First-principles data

We ran HSE06 with spin–orbit coupling on conduction-band electrons in F6MgNi in No. 148 (remark: The electrons are so heavy that they may hop rather than move in bands, which the calculation assumes) and found that its highest power factor over relaxation time (300 K) is 16 ×10¹⁰ W/(m K² s), its highest power factor over relaxation time (600 K) is 15 ×10¹⁰ W/(m K² s) and its highest power factor over relaxation time (900 K) is 12 ×10¹⁰ W/(m K² s). When p-type carriers in O6PdPt2Zn in No. 65 is calculated with r2SCAN with spin–orbit coupling (remark: The undoped crystal's own electrons and holes change the coefficient by 10 μV/K or more up to 10¹⁹ per cm³ at 900 K, and the second set's often at heavier doping and lower temperature too. Those values hang on the gap, and on giving electrons and holes the same relaxation time. r2SCAN usually makes a gap too narrow. HSE06 gives these bands a gap of 2.18 eV), the Seebeck coefficient at 600 K (doping 1e+18 per cm³) is 727 μV/K, the Seebeck coefficient at 600 K (doping 1e+19 per cm³) is 530 μV/K, the Seebeck coefficient at 600 K (doping 1e+20 per cm³) is 332 μV/K and the Seebeck coefficient at 600 K (doping 1e+21 per cm³) is 132 μV/K. We ran r2SCAN+rVV10 on Cr3GaTe8V in No. 160 (at 300 K) and found that its median free path (heat carriers) is 29 nm, its median speed (heat carriers) is 1.8 km/s and its median lifetime (heat carriers) is 13 ps. We ran r2SCAN with spin–orbit coupling on electrons in K2ZnH4 in Pnma and found that its Seebeck coefficient at 600 K (doping 1e+18 per cm³) is -671 μV/K, its Seebeck coefficient at 600 K (doping 1e+19 per cm³) is -473 μV/K, its Seebeck coefficient at 600 K (doping 1e+20 per cm³) is -278 μV/K and its Seebeck coefficient at 600 K (doping 1e+21 per cm³) is -97 μV/K. We ran r2SCAN with spin–orbit coupling on conduction-band electrons in Ga2Se4Sn in No. 66 and found that its Seebeck coefficient at 900 K (doping 1e+18 per cm³) is -686 μV/K, its Seebeck coefficient at 900 K (doping 1e+19 per cm³) is -488 μV/K, its Seebeck coefficient at 900 K (doping 1e+20 per cm³) is -294 μV/K and its Seebeck coefficient at 900 K (doping 1e+21 per cm³) is -122 μV/K. We ran r2SCAN+rVV10 on As2K2S6Sn in No. 147 and found that its isochoric specific heat at 298 K is 0.467 J/(g K). When Mn2Na3O6Sb in No. 12 (at 300 K) is calculated with r2SCAN+U, the lattice thermal conductivity (a) is 6.2 W/(m K), the lattice thermal conductivity (b) is 5.9 W/(m K) and the lattice thermal conductivity (c) is 4.5 W/(m K). When Sr2PdPt2 in Immm is calculated with PBEsol with spin–orbit coupling, the phonon-limited resistivity at 300 K is 21.0 μΩ cm. We ran r2SCAN with spin–orbit coupling on B7WY3 in No. 63 (remark: The undoped crystal's own electrons and holes change the coefficient by 10 μV/K or more up to 10²¹ per cm³ at 300 K, up to 10²¹ at 600 K and up to 10²¹ at 900 K, and the second set's often at heavier doping and lower temperature too. Those values, of which some even have their sign reversed, hang on the overlap, and on giving electrons and holes the same relaxation time. r2SCAN can close a real gap. HSE06 gives these bands no gap) and found that its undoped Seebeck coefficient (300 K) is -19 μV/K, its undoped Seebeck coefficient (600 K) is -7 μV/K and its undoped Seebeck coefficient (900 K) is -6 μV/K. We ran r2SCAN on AsCuGa2S2 in No. 119 (at 600 K) and found that its median free path (heat carriers) is 65 nm, its median speed (heat carriers) is 2.6 km/s and its median lifetime (heat carriers) is 21 ps. We ran r2SCAN+U and HSE06 on AlMnO8W2 in No. 7 and found that its highest polar longitudinal frequency is 878 cm-1. We ran HSE06 with spin–orbit coupling on electrons in Na3BeAlSi2O8 in P21212 and found that its Seebeck coefficient at 300 K (doping 1e+18 per cm³) is -403 μV/K, its Seebeck coefficient at 300 K (doping 1e+19 per cm³) is -212 μV/K and its Seebeck coefficient at 300 K (doping 1e+20 per cm³) is -68 μV/K.